Compound & System & Method & Remark & 2M_S at R = 0.35 Å & 2M_S at R = 0.7 Å & 2M_S at R = 2.4 Å \\
\hline
two-atom system of uncharged Kr and Pt in free space & lowest unrestricted SCF solution located & scalar-relativistic Hartree-Fock & unlike r2SCAN's & 2 & 2 & 2 \\